A Ga atom (bonded to 5 O; 3.98 Å from the defect) at an O vacancy (charge +2; the missing O was bonded to 1 In, 1 Ga and 1 Zn; nearest metals Zn at 2.3 Å, In at 2.4 Å, Ga at 2.6 Å, In at 3.0 Å and In at 3.2 Å) in amorphous In-Ga-Zn oxide (In:Ga:Zn = 2:3:1) was studied in r²SCAN (remark: such values missed their lab check; a learned potential made the glass; includes a lasting rearrangement of the glass), where its quadrupole coupling C_Q of ⁷¹Ga equals 9.3 MHz and its field-gradient asymmetry η equals 0.40. Within optB88-vdW//rev-vdW-DF2, the elementary step Cu(acac)2(ads) → Cu(CH3C(O)CHC(CH2)O)(acac)(ads) + H(ads) on the Al-terminated (001) surface of θ-CuAl2 precovered with 1.6 CH3CH(CH2)CH3 per nm² (1.83 nm² cell, acac: acetylacetonate) (remark: the same calculation in rev-vdW-DF2 missed its lab check on clean surfaces' barriers; the surface itself rearranges; counts from the reactant's rearranged layer; the clean surface was searched harder than the layer; the clean surface's value is doubtful) is found to have an energy of the transition state less that on the clean surface, both relative to the gas of -0.60 eV. diffusion of the pair of substitutional Cl and a vacancy on N sites along the Σ3 (111)[1-10] symmetric tilt grain boundary in rock-salt TiN was studied in GGA-PBEsol (remark: not checked against measurements), where its migration barrier (along [1-10]) equals 3.29 eV, its migration barrier (along [11-2]) equals 3.29 eV, its migration barrier in the easiest direction minus the bulk's equals -0.17 eV and its migration barrier in the easiest direction minus the bulk's, plus the segregation energy equals -0.64 eV. C_Si near the SiO2/4H-SiC polar-face interfaces (model 3) (1.7 Å into the amorphous SiO2 from interface 1, the Si face, (0001), of 4H-SiC against SiO2, at a site bonded to 4 O) was studied in HISS (remark: one site in one model; the same calculation in HSE06 missed its lab check), where its effective correlation energy U (charge -1) equals -1.89 eV. Within DFT-LDA, anatase TiO2 with 3 B for Ti and 1 interstitial B in 12 formula units (lowest arrangement found, stress-free) (remark: the same calculation in r2SCAN+rVV10 missed its lab check; the rutile cell is partly reconstructed; the rutile cell can't hold a distortion that may lower it; these methods wrongly put other TiO2 phases below rutile) is found to have an energy relative to the rutile phase of 45.3 meV per formula unit. The band of the bend of OH bonded to Si (mixed with the Si-O stretch of OH bonded to Si; motion of the slab's own bonds; the 3rd highest in wavenumber of 3 such; one mode per cell) at the reacting site after the step O-Ru(C5H5)(CO)2* + H2O → O-Ru(OH)(CO)2* + CpH (earlier: RuCpEt(CO)2 binds at O-H and loses Et as C2H6) on OH-terminated α-cristobalite SiO2(101) with 4.9 single Si-OH groups per nm² (1.6 nm² cell) was studied in GGA-PBEsol (remark: such values missed their lab check in r2SCAN+rVV10; the product may have lower forms), where its harmonic wavenumber equals 976 cm-1. The Si_Zr-Si_Zr complex in monoclinic zirconium dioxide (P2_1/c, #14) (charge 0, C1 symmetry, atom: the defect's Si with the longer distance to its nearest O, with 6 O as neighbours) was studied in r²SCAN, where its on-site force constant (stiffest axis, with all other atoms held) equals 24.6 eV/Å², its on-site force constant (middle axis, with all other atoms held) equals 22.0 eV/Å² and its on-site force constant (softest axis, with all other atoms held) equals 16.3 eV/Å². The Sc_Si-F_C complex in 4H-silicon carbide (P6_3mc, #186) (4H polytype, charge +1, Cs symmetry, atom: the defect's F, with 2 Si and 1 Sc as neighbours) was studied in RPBE at r2SCAN's lattice, where its single-atom (Einstein) wavenumber (stiffest axis, with all other atoms held) equals 398 cm-1. Within LAK on r2SCAN geometries, an H atom (of a hydroxyl; nearest O at 0.976 and 2.12 Å; its O has Ga at 1.89 Å (which has 5 O), Zn at 2.00 Å (4 O)) at interstitial H (charge +1; as a hydroxyl; nearest metals Ga at 2.4 Å, Zn at 2.6 Å, Ga at 2.7 Å, Ga at 3.3 Å and In at 3.4 Å) in amorphous 1:2:1 indium-gallium-zinc oxide (remark: such values missed their lab check, which had only other elements; a learned potential made the glass) is found to have a quadrupole coupling C_Q of ²H of 0.263 MHz and a field-gradient asymmetry η of 0.04. A P atom (in C4H10O2P; bonded to 2 O and C, and to W of the surface) of reacted BuPO3H2 (split into C4H10O2P (on W) and OH (on W)) on bare W(110) (coverage 0.67 per nm²) was studied in RPBE ΔSCF on r2SCAN+rVV10 geometries (remark: not checked against measurements; other products may be lower), where its core-level P 2p3/2 binding-energy shift (relative to P bonded to 3 O and C in gaseous BuPO3H2, after adding the adsorbate-free surface's work function) equals -2.55 eV. a bilayer of H-MoSeTe (Te-Mo-Se from the bottom) on H-MoSeTe (Se-Mo-Te from the bottom) in AbA AcA stacking (sites lettered from the bottom, anions in capitals) was studied in DFT-LDA (remark: not checked against measurements), where its energy relative to AbA BaB stacking equals 94.43 meV per unit cell and its interlayer spacing between the facing atomic planes equals 4.165 Å. the reaction Ni(tmeda)Cl2* → Ni(CH3N(CH2)CH2CH2N(CH3)CH3)Cl2* + H* on Ni/Si-terminated NiSi(111) precovered with 2.6 H per nm² (1.54 nm² cell, tmeda: tetramethylethylenediamine) was studied in harmonic transition-state theory on rev-vdW-DF2 (remark: this method missed its lab check on clean surfaces' barriers; only an estimate, as no saddle converged; may be too fast, as any rise to the separated fragments isn't counted), where its log10 of the reaction probability per collision from the gas (300 °C, if the layer doesn't block it) equals -6.7.